Computed values

Compound	Space group	System	Functional	Remark	Result
non-crystalline Ga2O3	-	O atom (bonded to 4 Ga; 2.39 Å from the defect) at an O vacancy holding one H (charge +1; as H on metal; the missing O was bonded to 3 Ga; nearest metals Ga at 1.7 Å, Ga at 2.0 Å, Ga at 2.0 Å, Ga at 2.9 Å and Ga at 3.1 Å)	r2SCAN	not checked against measurements; a learned potential made the glass; without the cell's charged background, about 0.2 eV higher per unit of positive charge; with the core hole its sign may differ	initial-state ΔBE(O 1s) vs. the O mean in the defect-free film 0.34 eV; initial-state chemical shift of the O 1s XPS binding energy from the same atom's defect-free value 0.49 eV
WB4	P63/mmc, #194	-	rev-vdW-DF2	-	top of the phonon spectrum, neglecting LO/TO splitting 937 cm^-1; E_ZPE 0.101 eV per atom; vibrational contribution to the molar entropy at 298 K, per mole of formula units 53.1 J/(mol K)
atomic H adsorbed on bare NiSi(010), in the setting Pnma, whose b is the shortest axis	-	coverage 0.89 per nm²	RPBE	not checked against measurements; the thin slab distorts; the surface is metastable, as it has a lower form	binding energy to the surface (negative if bound) -2.77 eV; E(adsorbate/surface) − E(surface) − ½E(H2) -0.48 eV
4H-SiC	-	Mo-on-Si substitution (Mo_Si), 4H structure, k site of the Si sublattice, charge state 0, 2S = 2	HSE06 (partly with r²SCAN force constants) + T-matrix	not checked against measurements; leaves out scattering by the defect's spin or reorientation; from a small supercell, whose images affect the defect strongly	resonance frequency for phonon scattering 3.6 THz
amorphous InGaZnO4	-	O atom (bonded to 1 In, 1 Ga and 2 Zn; 3.32 Å from the defect) at interstitial H (charge -1; as a hydroxyl; nearest metals Zn at 2.4 Å, Ga at 2.4 Å, Zn at 2.5 Å, In at 2.7 Å and In at 2.8 Å)	r2SCAN	such values missed their lab check; a learned potential made the glass; metals trap two of the electrons, and in HSE06 such forms are almost never as stable as charge +1	¹⁷O NMR quadrupolar coupling parameter C_Q 2.29 MHz; ηQ 0.31
V_O defect in amorphous In-Ga-Zn oxide, In/Ga/Zn = 1/4/1	-	sample-averaged	r²SCAN + transition-state theory	a learned potential made the glass; not checked against measurements	log₁₀ Dq (cm² s⁻¹), q = +2, at 100 °C -20.3; log₁₀ Dq (cm² s⁻¹), q = +2, at 200 °C -16.4; log₁₀ Dq (cm² s⁻¹), q = +2, at 300 °C -13.9; log₁₀ Dq (cm² s⁻¹), q = +2, at 400 °C -12.1
Si(111) terminated with one H per outermost Si atom	-	etch step (*Si)2SiCl2 → the surface without it + SiCl2(g) (SiCl2 leaving; once the site has reacted with 1 HCl), in-plane supercell area: 1.15 nm2	HSE06-D3(BJ)//r²SCAN+rVV10	r2SCAN+rVV10 missed its lab check on desorption	net reaction energy after product desorption 3.39 eV; E_des(product) 0.64 eV
reaction Mo((CH3)3CN)2(NH)* → Mo((CH3)3CN)2* + NH* on Mo/N-terminated β-Mo2N(001)	-	-	optB88-vdW//rev-vdW-DF2	this method puts whole depositions too far uphill; the program warned about an electronic state	reaction energy with each species adsorbed separately -0.37 eV
reaction MoF5* + BH2* → MoF4* + BH2F* on Mo(110) precovered with 23.2 B per nm²	-	periodic surface cell of 1.12 square nanometres	rev-vdW-DF2	this method missed its lab check on clean surfaces' barriers; an adsorbed state may be short-lived; a ligand has nearly left the adsorbed molecule; a bond is so stretched that an adsorbate may be little more than its pieces; the barrier may be too low, as DFT didn't follow the whole path; only an estimate, as no saddle converged; further bonds break past the saddle	reverse activation energy relative to the separately adsorbed products 1.97 eV
β-Si3N4(0001) surface bearing 6.0 OH and 6.0 NH per nm², with adsorbed O3	-	molecular adsorption, coverage 0.67 nm⁻²	rev-vdW-DF2//r²SCAN+rVV10	not checked against measurements; the gap nearly closes, so it's sensitive to the cell and method; the surface is metastable, as it has a lower form	binding energy to the surface (negative if bound) -0.29 eV
[Co(C4H13N3)(H2O)3]²⁺ dissolved in water	-	octahedral, quartet, ligand bound by 3 amine N; ligand, in any protonation state: diethylenetriamine	ωB97M-V/SMD//B3LYP-D4 with no outer waters	-	lowest Wiberg bond order from Co to the ligand's amine N 0.20; highest Wiberg bond order from Co to the ligand's amine N 0.22; lowest Co–O(H2O) WBI 0.13; maximum cobalt–water bond order (Wiberg) 0.15
CH3OH(ads) → CH2OH(ads) + H(ads) on Rh(111) at a CO precoverage of 6.0 nm⁻²	-	periodic surface cell of 1.01 square nanometres	RPBE//rev-vdW-DF2	any barrier to entering the layer is left out	transition-state energy referenced to the vapor-phase reactant 0.65 eV
surface decomposition of Al(C2H5)2I* to Al(C2H5)2* + I* on the Al termination of Al3Ti(110)	-	-	harmonic transition-state theory on optB88-vdW//rev-vdW-DF2	the same calculation in rev-vdW-DF2 missed its lab check on barriers	log10(kf/s⁻¹) at 200 °C 11.3; log10(kf/s⁻¹) at 300 °C 11.4; log10(kf/s⁻¹) at 400 °C 11.5; common logarithm of the rate constant of the back reaction in s⁻¹ per site, at 300 °C and unit coverages 9.8; log10 of the reactive sticking coefficient at 300 °C 0.0
indium zinc oxide (amorphous, 1 In per 1 Zn)	-	In atom (bonded to 4 O at 2.02 to 2.16 Å), no defects, quench #2	r²SCAN with semicore states	such values missed their lab check, which had only other elements; a learned potential made the glass	C_Q (e²qQ/h) of ¹¹⁵In 305 MHz
the aqueous cleavage of the Si-C bond of Si(OH)3-CH2SiH3 (a cluster model of SiC or SiCO) by F⁻	-	4 further explicit waters, etchant at 1 mol/L, associative path	r²SCAN-D4/SMD//B3LYP-D4	this method missed its lab check; the change with temperature is unreliable	log10 of the pseudo-first-order Eyring rate constant per bond in s⁻¹ at 80 °C and 1 mol/L etchant -7.3
CuAl2	I4/mcm, #140	B bound to the Cu vacancy, B coordination: 2 Cu + 8 Al	r2SCAN	-	lowest of the three local vibrational mode energies of B (host atoms fixed) 28 meV; ħω_2 of B in the frozen host (ω1 ≤ ω2 ≤ ω3) 28 meV; highest of the three localised-mode energies of boron (frozen host) 41 meV